Computed values

1. amorphous SiO₂ with 4.1 OH/nm², reaction Mo(CO)6 → Mo(CO)5* + CO at a full inhibitor layer of 2,2,6,6-tetramethyl-3,5-heptanedione (enol) (bound by Hthd + OH* → C11H19O2* + H2O; 1.4 per nm²), 1.45 nm² surface unit cell: r2SCAN+rVV10 (remark: not checked against measurements; one patch of a glass that a learned potential made; the reference layer relaxed to a lower form; the separated products may be too high; the slab has a lower form) reaction energy from the separated reactants to the separated products 0.86 eV
2. the reaction cyclo[CCCH2CH2CCCH2CH]* + O* → cyclo[CCCH2CHCCCHCH2]* + OH* on Ir(211): RPBE//rev-vdW-DF2 (remark: not checked against measurements) reaction energy relative to isolated adsorbed species, without coadsorbate interactions 0.18 eV
3. bare W(110) surface, reaction WCl4* → WCl3* + Cl* (further dissociation; following WCl5 → WCl4* + Cl*; the grafted W is bonded to four W of the surface), surface cell area 1.13 nm²: rev-vdW-DF2//r2SCAN+rVV10 (remark: not checked against measurements) reaction energy to the product at the most stable site found 0.16 eV
4. conversion of adsorbed CH₃C(CH)N and adsorbed oxygen into adsorbed CH₂C(CH)N and adsorbed OH on Mo(111): RPBE//rev-vdW-DF2 (remark: not checked against measurements) reaction energy relative to isolated adsorbed species, without coadsorbate interactions 0.75 eV
5. CH₂C(CH)O* → CH₂C(C)O* + H* on Ru(0001): RPBE//rev-vdW-DF2 (remark: not checked against measurements) reaction energy relative to isolated adsorbed species, without coadsorbate interactions -0.22 eV
6. Si0.5Ge0.5(100)-(2×1), with one H on each dimer atom, etch step (*Ge)2(*SiH)GeH + F(g) → (*Ge)2(*SiH)Ge• + HF(g) (F• taking H), 1.22 nm² cell: rev-vdW-DF2//r2SCAN+rVV10 (remark: not checked against measurements; one random arrangement of the alloy) reaction energy from separated reactants to separated products -3.10 eV, energy of the adsorbed products relative to the separated reactants -3.31 eV, energy required to desorb the volatile reaction product 0.21 eV
7. the reaction CH2OH* → HCHO* + H* on Cu(111): rev-vdW-DF2 (remark: not checked against measurements) reaction energy relative to isolated adsorbed species, without coadsorbate interactions -0.02 eV
8. splitting of SiCl₃N(CH₃)₂* into N(CH₃)₂* and SiCl₃* on the tetragonal MoSi₂(112) surface with silicon as the outermost layer: RPBE//rev-vdW-DF2 (remark: not checked against measurements) reaction energy relative to isolated adsorbed species, without coadsorbate interactions -1.28 eV